DFT results

| Formula | Space group | Case | Functional | Remark | Result |
|---|---|---|---|---|---|
| Ba₂Bi₂Ca₂Se | I4/mmm | n-type conduction | HSE06+SOC | - | peak relaxation-time-normalized power factor at 600 K 8.5 ×10¹⁰ W/(m K² s); peak relaxation-time-normalized power factor at 900 K 20 ×10¹⁰ W/(m K² s) |
| La5B4N9 | Pbcm | holes | r²SCAN+SOC | - | peak relaxation-time-normalized power factor at 300 K 5.2 ×10¹⁰ W/(m K² s) |
| MgSb₂Te₄ | R3̄m | n-type conduction | r²SCAN+SOC | The undoped crystal's own electrons and holes change the coefficient by 10 μV/K or more up to 10¹⁸ per cm³ at 600 K and up to 10¹⁹ at 900 K, and the second set's often at heavier doping and lower temperature too. Those values hang on the gap, and on giving electrons and holes the same relaxation time. r2SCAN usually makes a gap too narrow. HSE06 gives these bands a gap of 0.48 eV | maximum power factor per unit relaxation time (PF/τ) for Seebeck magnitudes ≥ 100 μV/K at 300 K 15 ×10¹⁰ W/(m K² s) |
| Cu₂LaO₂S₂Y | P4mm | n-type conduction | HSE06+SOC | - | peak relaxation-time-normalized power factor at 300 K 3.4 ×10¹⁰ W/(m K² s); peak relaxation-time-normalized power factor at 600 K 13 ×10¹⁰ W/(m K² s) |
| S₅Sr₂ZnZr | Cmc2₁ | hole carriers | HSE06+SOC | - | peak relaxation-time-normalized power factor at 600 K 15 ×10¹⁰ W/(m K² s); peak relaxation-time-normalized power factor at 900 K 24 ×10¹⁰ W/(m K² s) |
| AgAuCl4 | C2/c | holes | r²SCAN+SOC | The undoped crystal's own electrons and holes change the coefficient by 10 μV/K or more up to 10¹⁸ per cm³ at 600 K and up to 10¹⁹ at 900 K, and the second set's often at heavier doping and lower temperature too. Those values, of which some even have their sign reversed, hang on the gap, and on giving electrons and holes the same relaxation time. r2SCAN usually makes a gap too narrow. HSE06 gives these bands a gap of 1.83 eV | peak relaxation-time-normalized power factor at 300 K 13 ×10¹⁰ W/(m K² s); peak relaxation-time-normalized power factor at 600 K 20 ×10¹⁰ W/(m K² s); peak relaxation-time-normalized power factor at 900 K 22 ×10¹⁰ W/(m K² s) |
| zinc germanium arsenide (ZnGeAs₂) | P4̄m2 | hole carriers | HSE06+SOC | - | peak relaxation-time-normalized power factor at 300 K 7.1 ×10¹⁰ W/(m K² s); peak relaxation-time-normalized power factor at 600 K 27 ×10¹⁰ W/(m K² s); peak relaxation-time-normalized power factor at 900 K 58 ×10¹⁰ W/(m K² s) |
| Ge₂Sb₂Se₅ | P3̄m1 | hole carriers | HSE06+SOC | - | peak relaxation-time-normalized power factor at 300 K 20 ×10¹⁰ W/(m K² s); peak relaxation-time-normalized power factor at 600 K 56 ×10¹⁰ W/(m K² s); peak relaxation-time-normalized power factor at 900 K 83 ×10¹⁰ W/(m K² s) |